r2SCAN gives orthorhombic ZnRuLaSr$_{2}$BaO$_{8}$ (space group Amm2) (remark: doubtful: the cell and its end members may not have kept one structure) an energy of mixing from Sr3LaRuZnO8 and Ba3LaRuZnO8 in the Amm2 structure of 4.430 meV/atom.